Computed values

r²SCAN run on K2GeO2 [#2] finished: effective mass of electrons at an angle of 7° to [1−1−1] = 0.58 mₑ, effective mass of electrons at an angle of 19° to [1−11] = 1.3 mₑ, effective mass of electrons at an angle of 19° to [11−1] = 2.5 mₑ
r²SCAN+U run on MnBO3 [C2/c] finished: effective mass of electrons at an angle of 12° to [101] = 0.64 mₑ, electron effective mass m_e* along the b direction = 0.92 mₑ, effective mass of electrons at an angle of 11° to [10−1] = 2.4 mₑ
r²SCAN run on WIn2O6 [#19] finished: electron effective mass m_e* along the b direction = 1.9 mₑ, effective electron mass in the a direction = 2.1 mₑ, electron mass parallel to the c-axis = 5.9 mₑ
r²SCAN+rVV10 run on Re2SeS3 [#2] finished: effective mass of electrons at an angle of 23° to [01−1] = 0.48 mₑ, electron effective mass along a direction 6° from [100] = 0.52 mₑ, electron effective mass at 20° from the normal to the ab plane = 5.3 mₑ
r²SCAN run on CaTi4As6O24 [#148] finished: in-plane (ab) electron effective mass = 7.3 mₑ, electron mass parallel to the c-axis = 35 mₑ
r²SCAN run on Nb2CoIrGe2 [Pm] finished: electron effective mass m* along a direction tilted 17° from the reciprocal axis a* = 0.28 mₑ, electron effective mass m_e* along the b direction = 0.29 mₑ, electron mass 17° off the c-axis = 0.30 mₑ
r²SCAN+rVV10 run on PaAt4 [#12] finished: effective electron mass in the a direction = 16 mₑ, electron effective mass m_e* along the b direction = 24 mₑ
r²SCAN+rVV10 run on CuCsSeBr6 [#5] finished: effective mass of electrons at an angle of 19° to [10−1] = 2.4 mₑ, electron effective mass m_e* along the b direction = 8.8 mₑ, effective mass of electrons at an angle of 14° to [101] = 13 mₑ
r²SCAN+rVV10 run on GaYK2Br6 [#146] finished: in-plane (ab) electron effective mass = 1.1 mₑ, electron mass parallel to the c-axis = 0.94 mₑ
r²SCAN+rVV10 run on hexagonal BiRb3 [#194] finished: in-plane (ab) electron effective mass = 0.14 mₑ, electron mass parallel to the c-axis = 0.085 mₑ
r²SCAN+U run on UNaRb2F8 [#119] finished: electron mass parallel to the c-axis = 47 mₑ
r²SCAN+rVV10 run on Mg2KRb3Cl8 [#164] finished: in-plane (ab) electron effective mass = 0.46 mₑ, electron mass parallel to the c-axis = 0.45 mₑ
r²SCAN+rVV10 run on VCl5 [P-1] finished: effective mass of electrons at an angle of 21° to [111] = 7.7 mₑ, effective mass of electrons at an angle of 8° to [1−1−1] = 13 mₑ, conduction-band effective mass at 27° to the b direction = 25 mₑ
r²SCAN+U run on Mn2AsPO7 [#8] finished: electron effective mass along a direction 17° from [100] = 0.45 mₑ, electron effective mass at 17° from the normal to the ab plane = 0.50 mₑ, electron effective mass m_e* along the b direction = 0.52 mₑ
r²SCAN+rVV10 run on CdTlRbBr4 [#11] finished: electron mass 5° off the c-axis = 0.82 mₑ, electron effective mass m_e* along the b direction = 0.86 mₑ, electron effective mass m* along a direction tilted 5° from the reciprocal axis a* = 3.5 mₑ
r²SCAN+U run on FeTlF6 [#163] finished: in-plane (ab) electron effective mass = 0.87 mₑ, electron mass parallel to the c-axis = 0.66 mₑ
r²SCAN run on Li2LaAlH8 [P-1] finished: electron effective mass along a direction 15° from [100] = 0.33 mₑ, effective mass of electrons at an angle of 14° to [11−1] = 0.82 mₑ, effective mass of electrons at an angle of 14° to [1−1−1] = 0.91 mₑ
r²SCAN run on GaScCa2Se5 [#36] finished: effective electron mass in the a direction = 0.31 mₑ, electron mass parallel to the c-axis = 0.60 mₑ, electron effective mass m_e* along the b direction = 2.5 mₑ
r²SCAN+rVV10 run on rubidium tetraiodozincate [#11] finished: electron effective mass m_e* along the b direction = 0.38 mₑ, electron mass 13° off the c-axis = 0.41 mₑ, electron effective mass m* along a direction tilted 13° from the reciprocal axis a* = 0.82 mₑ
r²SCAN+rVV10 run on Cs2CuAs [Cmcm] finished: electron effective mass m_e* along the b direction = 0.31 mₑ, effective electron mass in the a direction = 0.51 mₑ, electron mass parallel to the c-axis = 0.52 mₑ
r²SCAN+rVV10 run on C8H9NO3 [#4] finished: electron effective mass m* along a direction tilted 4° from the reciprocal axis a* = 2.2 mₑ, electron effective mass m_e* along the b direction = 2.2 mₑ, electron mass 4° off the c-axis = 11 mₑ
r²SCAN+rVV10 run on C12H8F2N2O2 [#2] finished: effective mass of electrons at an angle of 5° to [110] = 2.9 mₑ, electron effective mass along a direction 14° from [100] = 22 mₑ
r²SCAN+rVV10 run on AgRbHCl3 [#12] finished: electron mass 10° off the c-axis = 0.49 mₑ, electron effective mass m_e* along the b direction = 0.88 mₑ, electron effective mass m* along a direction tilted 10° from the reciprocal axis a* = 0.96 mₑ
r²SCAN run on AlNa2F5 [#63] finished: effective electron mass in the a direction = 0.62 mₑ, electron effective mass m_e* along the b direction = 0.62 mₑ, electron mass parallel to the c-axis = 0.63 mₑ
r²SCAN+rVV10 run on C10H10N12NiO2 [#14] finished: electron effective mass at 9° from the normal to the ab plane = 2.0 mₑ, electron effective mass m_e* along the b direction = 4.5 mₑ, electron effective mass along a direction 9° from [100] = 6.2 mₑ
r²SCAN+rVV10 run on KHIF [#8] finished: electron effective mass m* along a direction tilted 11° from the reciprocal axis a* = 0.31 mₑ, electron effective mass m_e* along the b direction = 0.36 mₑ, electron mass 11° off the c-axis = 0.43 mₑ
r²SCAN+U+rVV10 run on FeMnCl5 [#15] finished: electron mass 3° off the c-axis = 2.3 mₑ, electron effective mass m* along a direction tilted 3° from the reciprocal axis a* = 7.2 mₑ, electron effective mass m_e* along the b direction = 9.1 mₑ
r²SCAN+rVV10 run on C13H10Br2N2O [#15] finished: electron effective mass at 23° from the normal to the ab plane = 1.4 mₑ, electron effective mass m_e* along the b direction = 2.8 mₑ, effective mass of electrons at an angle of 5° to [10−1] = 4.3 mₑ
r²SCAN run on CdLi2P4O12 [#62] finished: electron effective mass m_e* along the b direction = 0.55 mₑ, electron mass parallel to the c-axis = 0.62 mₑ, effective electron mass in the a direction = 0.63 mₑ
r²SCAN+rVV10 run on CdGaAlSe4 [I-4] finished: in-plane (ab) electron effective mass = 0.17 mₑ, electron mass parallel to the c-axis = 0.29 mₑ
r²SCAN+U run on Co3ZnF8 [#21] finished: electron mass parallel to the c-axis = 6.9 mₑ, electron effective mass m_e* along the b direction = 7.0 mₑ, effective electron mass in the a direction = 8.6 mₑ
r²SCAN run on CaMoON2 [P1] finished: electron effective mass along a direction 20° from [100] = 0.62 mₑ, effective mass of electrons at an angle of 15° to [10−1] = 1.0 mₑ, m_e* at 18° from the (010) plane normal = 7.2 mₑ